When the cesium chloride CsCl3 (R-3m) is calculated with r2SCAN+rVV10, the energy above the convex hull is 0.0 meV/atom, the cohesive energy of the solid is 2.51 eV per atom and the calculated density is 3.24 g cm⁻³.

We ran r²SCAN on the palladium platinum antimonide Pd6Pt2Sb (Immm) and found that its CIE 1976 lightness is 84, its CIELAB red-green coordinate a* is 0.00, its b* is 3 and its chroma (C*_ab) is 3.

When intermetallic Sc3NbCo8 (R3m) is calculated with r²SCAN, the calculated density is 7.22 g cm⁻³.

We ran r2SCAN+rVV10 on the zinc vanadium telluride ZnV2Te4 (I41/amd) and found that its average volume per atom is 26.2 Å^3/atom.

We ran r2SCAN+rVV10 on the thallium iridium chloride TlIrCl6 (C2) and found that its intralayer electron effective mass is 2.1 m_e, its electron DOS mass m_de is 1.6 m_e, its effective density of states at the conduction band edge at 300 K is 5.1e+19 cm⁻³, its E_CB2 − E_CB1 is 1.19 eV, its effective hole mass is 1.9 m_e and its in-plane hole effective mass m*_h,∥ is 1.8 m_e.

When FeIn(AsO4)2 (I-4m2) is calculated with r2SCAN+U, the largest sphere-integrated spin magnetisation is 4.12 μB.

We ran r2SCAN+rVV10 on C10H20O2 (P21) and found that its average volume of carbon atoms by Bader partitioning is 7.8 Å^3, its average volume of hydrogen atoms by Bader partitioning is 6.5 Å^3 and its average volume of oxygen atoms by Bader partitioning is 15.2 Å^3.

We ran r²SCAN on LaSnSi (Cmcm) and found that its electron occupation of the 5d subshell per lanthanum atom is 2.2, its occupied La 5d band centre relative to E_F is -1.97 eV, its electron occupation of the 4f subshell per lanthanum atom is 0.1, its occupied La 4f band centre relative to E_F is -1.42 eV, its electron occupation of the 5s subshell per tin atom is 1.4 and its occupied Sn 5s band centre relative to E_F is -6.89 eV.

When the platinum telluride Pt2Te (C2/m) is calculated with r²SCAN, the shortest Pt–Te distance is 2.61 Å.

When MnSO3·3H2O (P212121) is calculated with r2SCAN+U+rVV10, the shear modulus is 21.6 GPa, the elastic modulus is 56.3 GPa, the Poisson's coefficient ν is 0.30, the calculated density is 2.47 g cm⁻³, the hydrostatic bulk modulus is 47.5 GPa and the Ranganathan–Ostoja-Starzewski anisotropy index is 0.37. Experimentally, MnSO3(H2O)3 (gravegliaite, Pnma) has a density of 2.39 g/cm³ (single crystal, calculated from X-ray cell).

We ran r²SCAN on intermetallic Pd3Cu4Au (P4/mmm) and found that its real permittivity ε′ at 633 nm is -9.9 and its ε_2 at 633 nm is 17.

We ran r2SCAN+U+rVV10 shifted to the HSE06 gap on KCdMnCl6 (C2/c) and found that its long-wavelength index of refraction is 1.81, its high-frequency relative permittivity is 3.27, its 589 nm refractive index is 1.85, its optical anisotropy Δn in the long-wavelength limit is 0.195, its Δn at 589 nm is 0.473 and its absorption threshold for vertical transitions at α = 1 μm⁻¹ is 1.98 eV.

We ran r2SCAN+rVV10 on the francium gold selenide FrAuSe2 (P4/mbm) and found that its formation energy per atom is -0.67 eV per atom.

We ran r2SCAN+rVV10 on the terbium bromide TbBr (R-3m) and found that its incompressibility is 29 GPa.

We ran r²SCAN on Pd6Ge2Si (P-62m) and found that its imaginary dielectric function ε_2 (interband only) at 0.5 eV is 28, its imaginary dielectric function ε_2 (interband only) at 0.75 eV is 18, its imaginary dielectric function ε_2 (interband only) at 1 eV is 16, its imaginary dielectric function ε_2 (interband only) at 1.25 eV is 22, its imaginary dielectric function ε_2 (interband only) at 1.5 eV is 22 and its imaginary dielectric function ε_2 (interband only) at 2 eV is 21.

When intermetallic Sc4RhCu2In (R-3m) is calculated with r²SCAN, the ρ × λ (worst axis) is 16.3 ×10⁻¹⁶ Ω m².